Q: What does GGA-PBEsol give for CuLiY<sub>2</sub>Ba<sub>2</sub>Se<sub>6</sub> [Pm]?
A: The mean atomic volume is 26 Å³/atom.

Q: What does HSE give for Ag substituting for Na in K2Na2SeTe [P4mm] (1 in 8)?
A: The calculated max. energy gap near E<sub>F</sub> is 2.431 eV and the calculated HOMO-LUMO energy gap ΔE<sub>HL</sub> is 2.431 eV.

Q: What does PBEsol+SOC give for a (001) film of ThN (about 13 Å thick)?
A: The calculated E<sub>g</sub> is 0.0 eV.

Q: What does GGA-PBEsol give for a (101)-oriented surface of SmCo2Ge2 [I4/mmm, no. 139] (11.0 Å thick film)?
A: The density of states within about 0.2 eV of the Fermi energy is 2.408 states/eV per atom, the degree of spin polarisation around E<sub>F</sub> is 67.39 % and the maximum spin magnetic moment on a single atom is 5.601 Bohr magnetons.

Q: What does vdW-DF-cx give for MnCrNb<sub>2</sub> [P4/mmm]?
A: The density of states within about 0.4 eV of the Fermi energy is 0.733 states/eV per atom.

Task: estimate the r²SCAN result for a neutral Ga-on-Co antisite in BaCo2Ga3 [Cmcm] (24-atom cell).
Answer: density of states within about 0.4 eV of the Fermi energy 0.648 states/eV per atom

Task: estimate the r²SCAN result for a neutral vacancy on the aluminum sublattice (site 5 of 5) in ordered In<sub>0.375</sub>Al<sub>0.625</sub>P<sub>0.125</sub>As<sub>0.875</sub> [R3m] (48-atom supercell) (remark: doubtful: the moment doesn't fit the electron count, so bands are partly filled on this k-mesh).
Answer: net spin magnetization integrated over the cell 2.123 Bohr magnetons and maximum spin magnetic moment on a single atom 0.321 Bohr magnetons

Q: What does PBEsol+U give for CoB2O4 [C2/c] (remark: not the ground state; doubtful)?
A: The calculated max. energy gap near E<sub>F</sub> is 1.469 eV.

Q: What does rVV10 give for tetradymite-type Bi<sub>2</sub>Se<sub>2</sub>Te?
A: The a is 4.326 Å and the c is 29.69 Å.
When it is measured, a = 4.183, c = 29.12 Å (skippenite).

Q: What does PET-MAD-S 1.6+D3(BJ) (machine-learned potential) give for Cu2HgGeS2Se2 [Fmm2] (remark: without LO-TO splitting)?
A: The highest phonon wavenumber at q = 0 (without LO–TO splitting) is 329 cm⁻¹.

Q: What does HSE give for InAlSc<sub>4</sub>N<sub>6</sub> [Cmmm]?
A: The bulk modulus is 215 GPa.

Task: estimate the SevenNet-0 (machine-learned potential) result for CoRh<sub>4</sub>(110) [I4/m] (t<sub>film</sub> = 12.5 Å).
Answer: surface energy σ 2.1 J/m^2

Task: estimate the HSE result for Cu3Au-type Ir<sub>3</sub>Nb(311) (t<sub>film</sub> = 3.5 Å).
Answer: calculated E<sub>g</sub> 0.0 eV

Q: What does r2SCAN-L give for SnPd<sub>9</sub>Hf<sub>2</sub> [P4/mmm]?
A: The density of states within about 0.4 eV of the Fermi energy is 0.174 states/eV per atom.

Q: What does r2SCAN+rVV10 give for a neutral O vacancy (site 1 of 4) in RuPb3O6 [Cmc21] (40-atom cell)?
A: The net spin magnetization integrated over the cell is 8 Bohr magnetons and the maximum spin magnetic moment on a single atom is 1.017 Bohr magnetons.

Task: estimate the HSE result for Al<sub>4</sub>Cu<sub>2</sub>Fe [I4/mmm].
Answer: density of states within about 0.4 eV of the Fermi energy 0.351 states/eV per atom, shear modulus (VRH average) 75.68 GPa, E<sub>VRH</sub> 188.7 GPa, elastic stiffness c11 241.8 GPa, elastic stiffness c12 50.39 GPa and elastic stiffness c13 83.84 GPa

Task: estimate the r²SCAN result for a (001) slab of Al<sub>2</sub>Ni<sub>2</sub>Co (roughly 7 angstroms thick, using the ordered phase's crystallographic axes, outermost nickel atoms replaced by platinum).
Answer: calculated E<sub>g</sub> 0.0 eV

Task: estimate the r²SCAN result for Co5NiB2 [C2].
Answer: mean separation ⟨d⟩ between nickel and its 2 closest neighbors 2.066 Å and mean separation ⟨d⟩ between cobalt and its 2 closest neighbors 2.113 Å

Task: estimate the r²SCAN result for oxygen at the carbon position (next to 1 Al) in AlY<sub>3</sub>C<sub>3</sub> [Pmma] (1 in every 12 substituted).
Answer: ΔE<sub>sub</sub> -4.5 eV

Task: estimate the GGA-PBEsol result for tungsten at the aluminum position in rhombohedral perovskite lanthanum aluminum oxide (1 in every 8 substituted).
Answer: net spin magnetization integrated over the cell 3 Bohr magnetons

Q: What does GGA-PBEsol give for W<sub>2</sub>Mo<sub>4</sub>Si<sub>3</sub> [C2]?
A: The calculated E<sub>g</sub> is 0.0 eV.

Q: What does GGA-PBEsol give for Sr4S3 [R-3m]?
A: The elastic stiffness c33 is 70.36 GPa, the elastic stiffness c44 is 15.35 GPa, the Poisson's ratio (Voigt–Reuss–Hill average) is 0.280, the polycrystalline longitudinal elastic wave velocity v<sub>l</sub> is 4.311 km/s, the speed of sound (shear waves, polycrystal) is 2.382 km/s and the Debye temperature Θ<sub>D</sub> from the average sound velocity is 253.2 K.

Q: What does HSE give for In substituting for Au (14-fold site) in BaAu8Cu4 [C2/m] (1 in 16)?
A: The density of states within about 0.4 eV of the Fermi energy is 0.242 states/eV per atom.

Task: estimate the r²SCAN result for InY<sub>5</sub>Se<sub>4</sub>(100) [I4/m] (t<sub>film</sub> = 9.2 Å).
Answer: surface energy σ 0.9 J/m^2

Task: estimate the r²SCAN result for CuAu [Pmma].
Answer: density of states within about 0.4 eV of the Fermi energy 0.271 states/eV per atom

Task: estimate the GGA-PBEsol result for NiFe<sub>5</sub>(010) [C2/m] (t<sub>film</sub> = 14.6 Å) (remark: not the ground state; doubtful).
Answer: density of states within about 0.2 eV of the Fermi energy 1.396 states/eV per atom, degree of spin polarisation around E<sub>F</sub> -8.63 % and maximum spin magnetic moment on a single atom 2.870 Bohr magnetons

Q: What does HSEsol give for In<sub>7</sub>Mg<sub>2</sub>(10-11) [P-31m] (t<sub>film</sub> = 8.4 Å) (remark: doubtful)?
A: The density of states within about 0.2 eV of the Fermi energy is 0.352 states/eV per atom.

Q: What does HSE give for a neutral O interstitial in Na2ZnGeO4 [Pc] (32-atom cell)?
A: The calculated max. energy gap near E<sub>F</sub> is 4.114 eV and the calculated HOMO-LUMO energy gap ΔE<sub>HL</sub> is 4.114 eV.

Q: What does SOGGA give for Al<sub>3</sub>PtFe<sub>2</sub> [P4/mmm]?
A: The total magnetic moment per atom is 0.1 μ_B/atom.

Q: What does SevenNet-l3i5 (machine-learned potential) give for GaTl<sub>2</sub>LiF<sub>6</sub> [P-3m1]?
A: The elastic stiffness c11 is 41.46 GPa, the elastic stiffness c12 is 22.49 GPa, the elastic stiffness c13 is 5.99 GPa, the elastic stiffness c33 is 70.69 GPa and the elastic stiffness c44 is -3.23 GPa.

Task: estimate the r²SCAN result for NiCo<sub>2</sub>Fe<sub>5</sub> [R3m].
Answer: a 4.014 Å and c 19.71 Å

Task: estimate the LDA result for palladium at the beryllium position in B3 beryllium monosulfide (1 in every 27 substituted) (remark: doubtful: the moment doesn't fit the electron count, so bands are partly filled on this k-mesh).
Answer: net spin magnetization integrated over the cell 1.193 Bohr magnetons and maximum spin magnetic moment on a single atom 0.460 Bohr magnetons